Simulation summary

* CuInCl4 (space group P2/m): B3LYP calculated energy gap 2.35 eV